First-principles data

Compound; Space group; Case; Functional; Remark; Result
Ru (0001), bare; -; "RuO4 adsorbed on a full inhibitor layer of bis(dimethylamino)dimethylsilane (bound by SiMe2(NMe2)2 → SiC6H17N2* + ½ H2; 1.9 per nm²), less one molecule per cell,, cell footprint 1.57 nm²"; transition-state theory on r2SCAN+rVV10; "not checked against measurements; with estimated vibrations"; "kB T² d ln k_des/dT for molecular desorption at 250 °C 4.91 eV; log₁₀ of the Arrhenius prefactor for desorption of the intact molecule, in s⁻¹, at 250 °C 17.7; log10(k_des/s⁻¹) for molecular desorption at 150 °C -40.8; log10(k_des/s⁻¹) for molecular desorption at 250 °C -29.6; log10(k_des/s⁻¹) for molecular desorption at 350 °C -22.0"
non-crystalline HfO₂ layer over a non-crystalline InGa₃Zn₂O₈ underlayer; -; "O atom (bonded to 2 Ga at 1.86 to 1.98 Å and 1 In at 2.22 Å; 2.5 Å from the defect's centre; 2.4 Å into the amorphous InGa3Zn2O8 from the interface) at an O vacancy (charge +2; 2.5 Å into the amorphous InGa3Zn2O8 from the interface) in a stack"; r2SCAN ΔSCF on HSE06 geometries; "atoms' shifts narrowly missed their lab check; one small model of the interface; includes a wider rearrangement of the stack"; O 1s BE shift vs. the same atom without the defect 0.54 eV
the reaction MoCl4* + SiI3* → MoCl3* + SiClI3* on Si-terminated tetragonal MoSi2(112); -; -; optB88-vdW//rev-vdW-DF2; "the same calculation in rev-vdW-DF2 missed its lab check; the surface itself rearranges; further bonds break past the saddle"; E_act vs. separately adsorbed reactants 0.40 eV
Ir; Fm-3m; free-standing 0.44 nm diameter [111] nanowire, 7 atoms per repeat; PBEsol on rescaled r2SCAN geometries; not checked against measurements; "excess energy with respect to bulk at 0 K 3.023 eV atom⁻¹; effective surface energy γ_eff at 0 K (excess energy per nominal area) 3.74 J/m2"
pair of neutral Ni and Ag atoms in vacuum; -; head-on impact, CM-frame energies, lowest electronic state obtained; scalar-relativistic r2SCAN; not checked against measurements; "distance of closest approach at 1000 eV 0.610 Å; distance of closest approach at 3000 eV 0.4388 Å"
first intermediate in the aqueous cleavage of the Si-N bond of Si(OH)3-NH2 (a cluster model of silicon nitride) by acid hydrolysis with H3O⁺; -; "6 further explicit waters, etchant at 1 mol/L, associative path; at this point: adduct"; ωB97M-V/SMD//B3LYP-D4; -; "WBI of the Si–N bond to the leaving group 0.45; intrinsic atomic orbital (IAO) charge on the Si center 1.87 e; IAO partial charge of the leaving nitrogen atom -0.76 e"
a-InGaZnO₄ (cooling rate 270 K/ps); -; "O atom (bonded to 1 In and 2 Ga; 2.70 Å from the defect) at an O vacancy (charge +2; the missing O was bonded to 3 In and 1 Ga; nearest metals In at 2.0 Å, In at 2.2 Å, Ga at 2.8 Å, In at 2.8 Å and In at 3.5 Å)"; LAK on r2SCAN geometries; "such values missed their lab check; a learned potential made the glass; the structure isn't a minimum in HSE06; includes a lasting rearrangement of the glass"; ¹⁷O C_Q 6.07 MHz
α-quartz SiO2; P3221; Au on Si's site, charge -2, spin 1/2, about C1 symmetry, nucleus: Si with 4 O at 1.56 to 1.65 Å, 3.35 Å from the atom with the most spin; PBEsol on HSE06 geometries; -; atomic spin population (Voronoi partitioning) 0.009 electrons